Computed values

RPBE-D3//r²SCAN+rVV10 predicts that HBr adsorbate on a clean GaSb(110) substrate (associative (non-dissociative) adsorption at 0.63 nm⁻²) (remark: the same calculation in r2SCAN+rVV10 missed its lab check; at best metastable, as a reacted form is lower in r2SCAN+rVV10) has a binding energy to the surface (negative if bound) of -0.28 eV. ωB97X-D3(BJ) gives gaseous Ge(NH2)(dmamp) (name: amido(1-dimethylamino-2-methyl-2-propoxo)germanium) a center-to-ligand d_min(Ge–N) of 1.854 Å, a largest Ge–N separation between centre and ligand of 2.298 Å, a Ge–O separation of 1.849 Å, a N-Ge-N bond angle of 97 °, a narrowest N–Ge–O angle of 81 ° and a maximum N–Ge–O valence angle of 93 °. optB88-vdW//rev-vdW-DF2 predicts that the reaction SiH2I2* → SiH2I* + I* on Si-terminated Mo3Si(110) precovered with 14.8 F per nm² (1.35 nm² cell) (remark: the same calculation in rev-vdW-DF2 missed its lab check on clean surfaces' barriers; the layer has a lower arrangement that the search missed; the surface itself rearranges; counts from the reactant's rearranged layer; the top may be too high, as its layer is in a higher form than the reactant's; may include a further rebuilding of the surface; only an estimate, as no saddle converged) has a transition-state level on the energy profile, with the gas-phase reactant as zero of 2.02 eV. harmonic transition-state theory on RPBE//rev-vdW-DF2 gives the reaction Ni(EtCp)2* → Ni(cyclo[C(CHCH3)CHCHCHCH])(EtCp)* + H* on Al/Ni-terminated NiAl(110) precovered with 11.0 H per nm² (periodic surface cell of 1.64 square nanometres) (remark: may be too fast, as any rise to the separated fragments isn't counted; the reactant is unbound in this method, so this means little) a log10 k_fwd (s⁻¹) at 200 °C of -1.0, a log10 k_fwd (s⁻¹) at 300 °C of 1.3 and a log10 k_fwd (s⁻¹) at 400 °C of 3.0. B3LYP-D4/C-PCM gives the Ge(OGeH3)(OH)2-OGeH3 cluster model of GeO2 at the second transition state of germanium–oxygen bond scission by HF2⁻ in aqueous medium (3 further explicit waters, etchant at 1 mol/L, associative path; at this point: H transfer) a Ge(central)–O(leaving) bond length of 1.910 Å and an unsigned wavenumber of the imaginary mode of 421 cm-1. RPBE//r²SCAN+rVV10 predicts that the reaction O-Ti(C5H5)(NMe2)2* + O3 → O-Ti(NMe2)2(C5H5O3)* (oxidant's insertion; following O-H* + TiCp(NMe2)3 → O-Ti(C5H5)(NMe2)2* + HNMe2; the grafted Ti is bonded to one O of the surface) on SiO2(101) surface (α-cristobalite) bearing 4.9 OH/nm² as single silanols (1.63 nm² simulation cell) (remark: not checked against measurements) has an overall reaction energy, from the separated reactants to the product of -0.17 eV and an E(product, best site found) − E(separated reactants) of -0.50 eV. rev-vdW-DF2 gives the reaction HCOOH* → HCO* + OH* on Ir(111) precovered with 1.9 (MeCp) per nm² (1.61 nm² cell) (remark: not checked against measurements) a ΔE_rxn (species adsorbed separately) of -0.01 eV. PBEsol gives randomly distributed Mo_Ta substitutional defects in tantalum carbide (Fm-3m) (24% of Ta sites, equivalent to 12.0 per 100 total lattice sites) a typical spacing from one molybdenum atom to the closest other molybdenum atom of 2.91 Å, a typical shortest Mo–Ta distance for each Mo atom of 3.01 Å, a typical shortest Mo–C distance for each Mo atom of 2.14 Å, a typical spacing from one tantalum atom to the closest other tantalum atom of 3.09 Å, a typical shortest Ta–C distance for each Ta atom of 2.18 Å and a typical spacing from one carbon atom to the closest other carbon atom of 3.09 Å. r²SCAN+rVV10 predicts that the band of the W-F stretch of F bonded to W (mixed with the bend of OH bonded to Ga and W; the higher in wavenumber of 2 such; one mode per cell) at the reacting site after the step O-H* + WF6 → O-WF5* + HF on amorphous InGaZnO4 with a surface OH density of 6.9 nm⁻² (slab model with a cell area of 1.2 nm²) (remark: such values missed their lab check in r2SCAN+rVV10; one small patch, and a learned potential made the glass; the product may have lower forms) has a ν̃_harm of 682 cm-1. HSE06 gives a near-interface Ge dangling bond with two Si and one Ge back-bonds at SiO2 on strain-relaxed Si0.75Ge0.25(001) (0.9 Å into the Si0.75Ge0.25 from interface 1, total charge 0, reaction: Ge• + HCl → Ge-Cl + H) (remark: one path at one site in one model; the released atom ends up bonded, not free; an end point may not be fully relaxed; more than one step, with one saddle converged; not checked against measurements) an apparent activation energy relative to the separated neutral dangling bond and gas-phase HCl of 1.48 eV. LAK on r²SCAN geometries predicts that an O atom (bonded to 2 In and 1 Ga; 3.05 Å from the defect) at interstitial H (charge -1; as H on metal; nearest metals In at 1.9 Å, In at 1.9 Å, Ga at 2.3 Å, In at 3.2 Å and Ga at 3.3 Å) in amorphous In-Ga oxide (In:Ga = 2:1) (remark: such values missed their lab check; a learned potential made the glass; usually not the lowest form at this charge) has a ¹⁷O NMR quadrupolar coupling parameter C_Q of 3.75 MHz. HSE06 gives the Y(Si) defect in 4H-silicon carbide (at the k site of Si, total magnetic moment 0 μ_B for q = +1 and 1 μ_B for q = 0) (remark: the spin is unsure; may be a broken-symmetry spin state) an ε(+1/0) − Ev of 0.24 eV and a donor ionization energy (+1/0) of 2.90 eV. r²SCAN predicts that decohesion between adjacent (10-10) planes in IrAl3 (P6_3/mmc) (Na3As-type structure, cleaved through a shared atomic plane, Al-terminated on both sides) (remark: this cut was chosen for its relaxed work, and a flat one may break fewer bonds) has a normal traction Tn at rigid opening δ = 1.4 Å of 6.56 GPa, a normal traction Tn at rigid opening δ = 1.9 Å of 3.20 GPa, a normal traction Tn at rigid opening δ = 2.6 Å of 1.73 GPa and a normal traction Tn at rigid opening δ = 3.6 Å of 0.78 GPa. r²SCAN predicts that Ir diffusion by exchange with a vacancy in copper dialuminide (I4/mcm) (Ir_Al + V_Al start, lowest-energy pair with Ir on the Cu site, rich limits from the elemental phases or spontaneous vacancy formation, competing phases ignored) (remark: this method missed its lab check; a lower, disordered structure isn't counted; diffusion in real samples may be far faster) has a Q with thermal equilibrium vacancies (Cu-rich limit) of 1.99 eV and a Q with thermal equilibrium vacancies (Al-rich limit) of 2.24 eV. ωB97M-V/SMD//B3LYP-D4 gives NH4⁺-assisted cleavage by F⁻ of the Ge–Si bond in a GeH2(OH)-SiH3 cluster representing SiGe in water (3 extra explicit H2O, [preassociated etchant] = 1 M, associative mechanism) (remark: this method missed its lab check) a free energy of the pre-reaction complex with respect to the isolated reactants at 25 °C of 25.9 kJ mol⁻¹, a free energy of intermediate 1 (adduct) at 25 °C with respect to the separated reactants of 31.2 kJ mol⁻¹, a ΔG of the second intermediate vs. separated reactants (bond broken, new group bound to the center, 25 °C) of 130.7 kJ mol⁻¹, a Gibbs free energy of TS3 (H transfer) relative to the separated reactants at 25 °C of 135.0 kJ mol⁻¹ and a ΔGPC relative to isolated reactants (T = 25 °C) of 20.0 kJ mol⁻¹. HSE06-D3(BJ)//r²SCAN+rVV10 gives the reaction NH2* + H* → NH* + H2(g) (elimination from an adsorbed fragment; the group's H leaves with the other site's H, and its N atom bonds to that site) at two bonded surface atoms (In-NH2 and N-H) on otherwise clean InN(10-10) surface (1.61 nm² simulation cell) (remark: not checked against measurements; the surface rearranged as it relaxed) a reaction energy including product desorption of 4.12 eV, a reaction energy ΔE before by-product desorption, products adsorbed of 3.98 eV and a desorption energy of the volatile product of 0.14 eV.